{"compound": "WC(10-14) twin GB (WC prototype)", "method": "r²SCAN", "remark": "not checked against measurements; the work of separation may be too high; may not be converged", "work of separation [J/m²]": 6.15}
{"compound": "gas-phase reaction RuO4 + Si(OH)(OSiH3)3 → RuO3(OSi(OSiH3)3)(OH)", "system": "second reactant: a molecular model of a lone silanol; surface modeled: silica", "method": "transition-state theory with Eckart tunneling on r2SCAN-D4//ωB97X-D3(BJ)", "remark": "not checked against measurements", "log10 of the rate constant in cm³ molecule⁻¹ s⁻¹ (100 °C, high-pressure limit)": -28.6, "log10 of the rate constant in cm³ molecule⁻¹ s⁻¹ (200 °C, high-pressure limit)": -25.8, "log10 of the rate constant in cm³ molecule⁻¹ s⁻¹ (300 °C, high-pressure limit)": -24.0, "log10 of the rate constant in cm³ molecule⁻¹ s⁻¹ (400 °C, high-pressure limit)": -22.7}
{"compound": "TiO2 (rutile phase, 8-f.u. supercell, 1 Ti replaced with Ce)", "system": "stress-free, space group Cm, the ideal rutile cell's axes a ≤ b", "method": "GGA-PBEsol", "remark": "not checked against measurements; functionals disagree on how polar it is; undoped rutile TiO2 comes out much too soft; includes local shifts around the defects", "mean polar displacement of Ti along a [Å]": 0.037, "mean polar displacement of Ti along b [Å]": 0.037, "mean polar displacement of Ti along c [Å]": 0.016}
{"compound": "(CH3)3CN overlayer on Mo(111)", "system": "slab area 1.55 × 10⁻¹⁴ cm² per cell", "method": "rev-vdW-DF2", "work function (2.6 per nm²) [eV]": 3.21, "mean Bader charge per adsorbate (2.6 per nm²) [e]": -0.91, "work function (3.2 per nm²) [eV]": 2.99, "mean Bader charge per adsorbate (3.2 per nm²) [e]": -0.94, "work function (3.9 per nm²) [eV]": 2.98, "mean Bader charge per adsorbate (3.9 per nm²) [e]": -0.92}
{"compound": "polar orthorhombic (Pca21) HfO2 with Zr on 75% of the cation sites", "system": "stress-free, one quasi-random Zr24Hf8O64 cell, uniform polarization reversal with the polar and spacer layers swapping roles", "method": "r²SCAN", "remark": "the same calculation in r2SCAN+rVV10 missed its lab check; another path to the same state is lower; real films switch at far lower fields", "intrinsic coercive field from the path's steepest slope (forward) [MV/cm]": 13.9, "intrinsic coercive field from the path's steepest slope (backward) [MV/cm]": 13.8}
{"compound": "AlN", "system": "nitrogen-site arsenic (AsN), defect density 1e20 cm-3, +2 charge state, 2 unpaired spins, electron-phonon scattering not included", "method": "r2SCAN + T-matrix and Boltzmann transport", "remark": "this method missed its lab check on dopants that give free carriers; leaves out scattering by the defect's spin or reorientation; rough, as its electronic state depends on the k-points", "mean phonon-defect scattering rate from the mass change alone (2 THz) [ns⁻¹]": 0.69, "mean phonon-defect scattering rate from the mass change alone (3 THz) [ns⁻¹]": 4.6, "mean phonon-defect scattering rate from the mass change alone (4 THz) [ns⁻¹]": 24, "mean phonon-defect scattering rate from the mass change alone (6 THz) [ns⁻¹]": 190, "mean phonon-defect scattering rate from the mass change alone (8 THz) [ns⁻¹]": 60, "mean phonon-defect scattering rate from the mass change alone (12 THz) [ns⁻¹]": 84}
{"compound": "gas-phase dissociative ionization e⁻ + InMe2(CF3) → InMe2⁺ + CF3 + 2 e⁻", "method": "B2GP-PLYP-D3(BJ)//ωB97X-D3(BJ)", "remark": "not checked against measurements", "thermochemical threshold energy at 0 K [eV]": 8.53}
{"compound": "aqueous conversion of [Al(C2H5O7P2)(H2O)4] (octahedral, singlet, ligand bound by 2 phosphoryl O, protonated at alcohol O and phosphoryl O) to [Al(C2H6O7P2)(OH)(H2O)4] (octahedral, singlet, ligand bound by 1 phosphoryl O, protonated at alcohol O and phosphoryl O ×2)", "system": "balanced by liquid water; ligand, in any protonation state: 1-hydroxyethane-1,1-diphosphonate", "method": "LC-ωPBE-D3(BJ)/SMD//B3LYP-D4 with no outer waters", "remark": "not checked against measurements", "standard Gibbs energy change at 25 °C [kJ/mol]": 23.5}